First-principles data

## Sr5ZrNb3Te6 (space group I4/mmm, #139)
DFT (PBEsol) results
calculated VBM–CBM gap: 0.0 eV